Ca2Y2ZnN4 (space group I4/mmm); r²SCAN+rVV10; density 4.65 g/cm³; energy above competing phases 24 meV/atom; cohesive energy 5.16 eV/atom
Ni5P (space group P4/mcc); PBE; net magnetic moment 0.00 μB per atom
Ni4Al3Si2 (space group R-3m); r²SCAN; volume 12.3 Å³ per atom
NiCoMn2Te4 (space group P1); r²SCAN (remark: the magnetic order is undecided); net magnetic moment 0.62 μB per atom
Eu2HfO4 (space group I4/mmm); r²SCAN+rVV10; density 8.74 g/cm³; energy above competing phases 66 meV/atom; cohesive energy 6.73 eV/atom
RbIF8 (space group Amm2); r²SCAN; density 3.93 g/cm³; energy above competing phases -62 meV/atom; cohesive energy 2.69 eV/atom
Si2H6ICl (space group Cm); r²SCAN+D4; calculated band gap 4.44 eV
LiMgF3 (space group R3c); r²SCAN; density 2.97 g/cm³; energy above competing phases 13 meV/atom; cohesive energy 4.74 eV/atom
CaCo3(P2O7)2 (space group P21/c); r²SCAN+U; net magnetic moment 0.00 μB per atom
Na2HgSnS4 (space group Pmn21); PBE; formation energy -0.67 eV per atom
CaY3Au6 (space group P4/mmm); r²SCAN; formation energy -0.84 eV per atom
NdFeNi3B (space group P6/mmm); r²SCAN; formation energy -0.29 eV per atom
PaPtSi (space group I41md); r²SCAN; largest atomic moment 0.24 μB; magnetisation 0.07 T; size of the spin polarisation at Fermi level 21 %; lead of parallel spins over the best other order 1.8 meV per magnetic atom
Sr2LaTaO6 (space group P21/c); r²SCAN; bulk modulus 134 GPa
LiBi3O4Br2 (space group Amm2); HSE06; calculated band gap 3.31 eV
BaMg3SiN4 (space group P-1); r²SCAN; volume 13.4 Å³ per atom
Rb5GdS4 (space group Pmmn); PBE; net magnetic moment 0.70 μB per atom
Be2CrCl6 (space group C2/m); r²SCAN+rVV10; calculated least direct gap 2.00 eV
K2BaCoO4 (space group I-42m); r²SCAN+U; largest atomic moment 3.00 μB; magnetisation 0.40 T; lead of parallel spins over the best other order 1.5 meV per magnetic atom
MnCrVS3 (space group Cc); r²SCAN; volume 16.3 Å³ per atom
PaUTc2 (space group Fm-3m); PBE; density 13.99 g/cm³; energy above competing phases 129 meV/atom; cohesive energy 6.78 eV/atom; states at Fermi level 1.91 per eV per atom
Ba2Ag2NiO2S2 (space group I4/mmm); r²SCAN linear response; magnon bandwidth by linear response 93 meV; Curie-Weiss temperature by linear response -310 K; magnon speed by linear response 41.1 km/s
Ac2C2Te (space group C2/m); r²SCAN; formation energy -0.93 eV per atom
ScZrPt2 (space group Amm2); r²SCAN; volume 18.8 Å³ per atom
TlAgF6 (space group P-1); r²SCAN; lowest optical vibration at Γ 76 cm⁻¹; highest vibration at Γ, without the longitudinal shift 562 cm⁻¹
Rb2CuNiCl6 (space group I4/mmm); r²SCAN+rVV10; largest atomic moment 1.45 μB; magnetisation 0.00 T; lead of parallel spins over the best other order -8 meV per magnetic atom
CaMg2Ni9 (space group R-3m); r²SCAN; density 6.54 g/cm³; energy above competing phases -4 meV/atom; cohesive energy 4.07 eV/atom; states at Fermi level 0.75 per eV per atom
NaFe11O16 (space group Cm); r²SCAN+U; largest atomic moment 3.95 μB; magnetisation 0.19 T; lead of parallel spins over the best other order -134 meV per magnetic atom
(HClO)(BrClO) (space group P21); r²SCAN+D4; formation energy -0.10 eV per atom
LuZrHgGa2 (space group Cmmm); PBE; net magnetic moment 0.00 μB per atom
AgFePdF6 (space group P312); r²SCAN+U; formation energy -1.87 eV per atom
MgTi2CN2 (space group P-3m1); r²SCAN+rVV10; formation energy -1.40 eV per atom